First-principles data

## Pt12AgIn3 (space group No. 123)
r2SCAN results
CIE L*: 85
a*: -1
CIE b*: 6
CIELAB chroma C*: 6

## Sr4Mg3Ag2 (space group No. 12)
r2SCAN results
Sr 4d contribution to N(E_F) in states per eV per Sr atom: 0.96
Ag 4d contribution to N(E_F) in states per eV per Ag atom: 0.034

## BaPtAsO6 (space group No. 149)
r2SCAN results
Ba 5p PDOS per atom integrated over occupied states: 5.9
centroid of the occupied Ba 5p PDOS (E_F = 0): -10.96 eV
Pt 5d PDOS per atom integrated over occupied states: 7.4
centroid of the occupied Pt 5d PDOS (E_F = 0): -4.37 eV
As 4s PDOS per atom integrated over occupied states: 0.7
centroid of the occupied As 4s PDOS (E_F = 0): -9.52 eV

## Y5Au4In (space group No. 123)
r2SCAN results
avg. Bader vol. (Y): 16.1 Å3
avg. Bader vol. (Au): 30.9 Å3
avg. Bader vol. (In): 33.8 Å3

## AgAl (space group No. 59)
r2SCAN results
mean Bader charge on silver atoms: -0.79 e
mean Bader charge on aluminum atoms: 0.79 e

## FePd3Cu2 (space group No. 65)
r2SCAN results
magnetic polarization J: 0.58 T
spin polarization ratio at the Fermi level: -60 %

## Nd3TaO7 (space group C2221)
r2SCAN results
shortest Ta–O bond length: 1.93 angstrom
shortest Nd–O bond length: 2.31 angstrom

## Na4ZnPd3O8 (space group No. 12)
r2SCAN results
conduction-band density-of-states effective mass: 0.74 m_0
N_c at 300 K: 1.6e+19 per cm³
energy of the next conduction band above the lowest one: 0.53 eV
effective mass of a hole (m*_h): 3.0 m_0
hole density-of-states effective mass: 5.0 m_0
hole effective density of states (Nv) at 300 K: 2.8e+20 per cm³